First-principles data

Within ωB97X-D3(BJ), gaseous Cu(thd)⁻ (doublet, anion of: (2,2,6,6-tetramethyl-3,5-heptanedionato)copper) is found to have a shortest centre–ligand Cu–O bond distance of 2.103 Å, a largest Cu–O separation between centre and ligand of 2.108 Å and an O–Cu–O angle of 88 deg. gaseous Cu(acac)(N2)⁻ (doublet, anion of: (acetylacetonato)(dinitrogen)copper) was studied in ωB97X-D3(BJ) (remark: the ion is at best metastable), where its shortest centre–ligand Cu–O bond distance equals 2.071 Å, its largest Cu–O separation between centre and ligand equals 2.080 Å, its center–ligand internuclear distance R(Cu–N) equals 1.881 Å, its smallest N–Cu–O valence angle equals 134 deg, its largest N–Cu–O bond angle equals 135 deg and its O–Cu–O angle equals 89 deg.